DFT results

formula & symmetry & system & theory & remark & result \\
\hline
GaAlNP & P3m1, trigonal & neutral gallium vacancy, 36-atom cell & PBEsol & doubtful: the moment doesn't fit the electron count, so bands are partly filled on this k-mesh & net μ_spin per cell 0.768 μ_B; largest local spin magnetic moment μ_spin 0.066 μ_B \\
Ti2Te2P & R-3m, rhombohedral & two-dimensional structure, 1 layer & PBE+D3(BJ) & - & avg. NN distance r_NN 2.577 Å; z_max − z_min of the atomic positions 6.304 Å; a-axis length 3.583 Å \\
beta-HfNCl & - & carbon dopant on a nitrogen site, under +1.6% of biaxial strain in the (0001) plane (on the ordered crystal's own axes), 1 in 8 & r2SCAN+D3(BJ) & - & net μ_spin per cell 1 μ_B; largest local spin magnetic moment μ_spin 0.418 μ_B \\
SnBiSbTe4 & - & neutral Sb vacancy in a sheet, 28-atom cell & HSEsol & doubtful & E_vac − E_F 5.27 eV \\
ScNbSi (scandium niobium silicide) & Fmmm, orthorhombic & aluminum dopant on a silicon site, 25% Al & LAK & - & density of states N(E) averaged over approximately E_F ± 0.4 eV 0.633 states/eV per atom \\
Cd4MgZnSe2Te4 & P3m1 & - & PBE & - & calculated band-gap energy 0.56 eV \\
C49 TiSi2 & - & - & LDA & - & density of states N(E) averaged over approximately E_F ± 0.4 eV 0.281 states/eV per atom \\
CdFeO2 (cadmium iron oxide) & R-3m, rhombohedral & neutral cadmium vacancy, 28-atom cell & PBE & - & mean radial displacement of the defect's first coordination shell (positive outward) 0.126 Å; largest atomic shift in the host crystal 0.133 Å \\
Ga6Te3SeS2 & - & neutral tellurium-on-sulfur antisite in a sheet, 36-atom cell & HSE06 & doubtful & E_vac − E_VBM 5.68 eV \\
TaPbS2 (tantalum lead sulfide) & P63/mmc, hexagonal & gallium dopant on a lead site, 12.5% Ga & r²SCAN & doubtful & density of states N(E) averaged over approximately E_F ± 0.4 eV 0.319 states/eV per atom \\
Al2PAs (11-20) & P3m1, trigonal & 11.9 Å film & HSE06 & - & E_vac − E_VBM 5.94 eV \\
In2SbI & P63mc & - & r2SCAN+D3(BJ) & - & a-axis length 4.573 Å; cell length c 17.84 Å; crystal density 4.918 g/cc; avg. NN distance r_NN 2.912 Å; avg. interlayer spacing 8.918 Å \\
GaAl5As6 (gallium aluminum arsenide) & Cm, monoclinic & lead dopant on an aluminum site (site 4 of 5), 6.67% Pb & LDA & - & calculated widest band gap in the vicinity of the Fermi level 0.484 eV; calculated energy gap between occupied and unoccupied states 0.000 eV \\
TaReS2Te2 & Imm2, orthorhombic & neutral sulfur vacancy (next to 2 Re and 1 Ta), 24-atom cell, from the pure elements & PBE & doubtful: it includes the strain energy of another functional's geometry & formation enthalpy 3.72 eV \\
MgCN2 & C2/m, monoclinic & - & mBJ & doubtful & electron band mass 1.02 m_e \\
AlBPN & Pmc21, orthorhombic & - & PBEsol & - & average distance from P to its 2 nearest neighbors 2.027 Å \\